Calculated properties

DFT-PBE gives orthorhombic Ga3P2As [Imm2] (uniaxial strain ε = -1.2% along [001]) a mean electron mass of 0.07 m_e.

DFT (r2SCAN) predicts that monoclinic RbKH4N2 [Pm] has a mean electron mass of 0.41 m_e.

DFT-PBEsol gives rhombohedral Ge2ZrSnO6 [R3m] (+1% biaxial strain parallel to (10-10)) a mean electron mass of 0.76 m_e.

DFT-PBEsol gives tetragonal Ba2HfPbO6 [P4/mmm] a mean electron mass of 0.18 m_e.

DFT-PBE predicts that trigonal Mg2CdZn3O6 [P3m1] has a mean electron mass of 0.21 m_e.

GLLB-SC gives monoclinic GaAlO3 (+2.4% biaxial strain parallel to (010)) a mean electron mass of 0.36 m_e.

SCAN predicts that WMo3S3Te5 [Cm] has a mean electron mass of 0.61 m_e.

DFT (r2SCAN) predicts that tetragonal YHf2TaO8 [I-4] has a mean electron mass of 1.91 m_e.

DFT-PBEsol predicts that trigonal ScBN2 [P3m1] (lattice fixed to that of AlBN2) (remark: doubtful) has a mean electron mass of 0.57 m_e.

DFT (r2SCAN) gives orthorhombic ordered Hf0.75Ti0.25O2 [Amm2] (lattice fixed to that of Hf3ZrO8) (remark: doubtful) a mean electron mass of 2.66 m_e.

PBE+D3(BJ) predicts that orthorhombic ordered Mo0.75W0.25Se2 [Imm2] (remark: doubtful) has a mean electron mass of 0.51 m_e.

WC gives chalcopyrite zinc germanium diphosphide [I-42d] ([001] axis strained by +1.5%, remaining dimensions unchanged) (remark: doubtful) a mean electron mass of 0.35 m_e.